Simulation summary

[PET-MAD-S 1.6 (machine-learned potential)] RbReN2F2 in C2/c: bulk modulus K = 37 GPa
[PBEsol] InGa2SbAs2 in P3m1 (remark: doubtful): mean density of states in a window of roughly ±0.4 eV centred on EF = 0.046 states/eV per atom
[PBEsol] cubic perovskite CsCdBr3 in Pm-3m: CBM effective mass = 0.14 m₀
[r2SCAN+SOC] TaMoCN in P3m1: mean density of states in a window of roughly ±0.2 eV centred on EF = 0.237 states/eV per atom, Fermi-surface average of vF = 3.558 10⁵ m/s
[r²SCAN] Ga5PAs4 in R3m, (11-20) surface, 8.1 Å film: ionization potential = 5.29 eV
[PBEsol] TiNiSi4 in R-3m: V/N = 14.5 Å^3/atom
[PBEsol] hexagonal InGaO3 in P63/mmc, (10-10) surface, film 8.6 angstroms in thickness: EA = 4.98 eV
[PET-MAD-S 1.6 (machine-learned potential)] Pb3Se2Te in P21/m, (010) surface, film 6.6 angstroms in thickness: E_surf = 0.48 J m⁻²
[PBEsol] ordered Hf0.8Ti0.2N in I4/mmm: lattice parameter a = 3.151 Å, lattice parameter c = 22.28 Å, density = 12.49 g/cm³, ⟨dNN⟩ = 2.188 Å, shortest interatomic contact = 2.140 Å
[RPBE] SrCdSnH2 in P3m1, (11-20) surface, 11.9 Å film: ionization potential = 3.89 eV
[PBE] manganese in Fm-3m, (001) surface, film 10.5 angstroms in thickness (remark: doubtful): E_surf = 3.45 J m⁻²
[PBE] TiSi4C5 in R3m, N substituting for C (site 2 of 5), 1 in 20: lattice parameter a = 3.129 Å, lattice parameter c = 38.91 Å, average of the 4 shortest interatomic distances from the doping site = 1.947 Å, ΔV_atom/V_atom = -0.337 %
[PBEsol] MgPbCSe in R3m, neutral Se-on-C antisite, 28 atoms/cell: average outward movement of the atoms coordinating the defect site = 0.328 Å, greatest distance moved by any host atom = 0.403 Å
[RPBE] MoS2, neutral Mo vacancy in a sheet, under -2.4% of biaxial strain in its plane, 36-atom cell: computed largest gap near EF = 0.984 eV, computed gap between the highest occupied and lowest unoccupied levels = 0.147 eV
[optB88-vdW] MoPt2, slab cut parallel to the (001) plane, roughly 12 Å in thickness, outermost Pt sites occupied by Pd: work function φ = 5.34 eV
[HSE06@PBE] ordered Hf0.75Zr0.25O2 in I-42m: computed largest gap near EF = 6.409 eV, computed gap between the highest occupied and lowest unoccupied levels = 6.409 eV
[PBEsol] Hg2AsI in R3m, (11-20) surface, film 4.5 angstroms in thickness: computed Eg (direct) = 2.060 eV
[PBEsol] ordered Cd0.75Zn0.25Te0.75S0.25 in R3m: density = 5.648 g/cm³, ⟨dNN⟩ = 2.551 Å, lattice parameter a = 8.815 Å, lattice parameter c = 10.71 Å, average distance d_avg from Te to the 4 nearest atoms = 2.754 Å, average distance d_avg from S to the 4 nearest atoms = 2.528 Å
[PBE+D3(BJ)] WMo2Se6 in Cm, two-dimensional (2D) nanosheet, 2 ML: computed bandgap = 1.15 eV
[PET-OMat-S (machine-learned potential)] ordered Ge1.5Si1.5N4 in C2, neutral vacancy on the N sublattice (site 3 of 4), supercell size: 28 atoms, reference: pure elements: energy of formation = 3.65 eV
[PET-OMat-S (machine-learned potential)] ordered LiTa0.5Nb0.5O3 in R3, neutral Li-on-Ta antisite, supercell size: 40 atoms, reference: pure elements: energy of formation = 12.22 eV
[PBEsol] SrYCoO4 in I4mm, (100) surface, 9.2 Å film: ⟨dNN⟩ = 2.020 Å, vertical distance between the film's topmost and bottommost nuclei = 7.798 Å, shortest interatomic contact = 1.835 Å
[HSE06] ordered Zr0.75Ti0.25S2, two-dimensional (2D) nanosheet: ionization potential = 6.88 eV
[r²SCAN] Hf2CN in P4/mmm (remark: doubtful: it includes the strain energy of another functional's geometry): enthalpy of mixing ΔH_mix from the Fm-3m end members HfN and HfC = -74.74 meV atom⁻¹
[MACE-MPA-0 (machine-learned potential)] Ba2SrHf3O9 in Cmmm: V/N = 14.6 Å^3/atom
[PBEsol] half-Heusler MgCuSn, (110) surface, film 6.5 angstroms in thickness: E_surf = 1.02 J m⁻²
[r2SCAN+D3(BJ)] Zr2SnPtS8 in C2/m: density = 4.763 g/cm³, ⟨dNN⟩ = 2.469 Å, lattice parameter a = 11.63 Å, unit cell dimension b = 7.248 Å, lattice parameter c = 8.390 Å, β (conventional cell) = 132.1 degrees
[r²SCAN] Sn2Si7C in P1, neutral vacancy on the Sn sublattice (site 2 of 2), supercell size: 30 atoms, reference: pure elements (remark: doubtful: it includes the strain energy of another functional's geometry): energy of formation = 1.26 eV
[rSCAN] LaLuAl2O6 in R3: computed bandgap = 5.67 eV
[r2SCAN+rVV10] HfSSe in P21/m, sheet, 1 layer (remark: doubtful: it includes the strain energy of another functional's geometry): cleavage energy = 0.27 J m⁻²
[AM05] zinc oxide in I4/mmm, F dopant on an O site, -0.8% (001) epitaxial strain, dopant fraction 1/16: computed largest gap near EF = 0.486 eV, computed gap between the highest occupied and lowest unoccupied levels = 0.000 eV; vs experimental value: undoped ZnO (P63mc): band gap 3.44 eV (0 K)
[rSCAN] SnSi4C3Ge2 in Cm: mean density of states in a window of roughly ±0.4 eV centred on EF = 0.173 states/eV per atom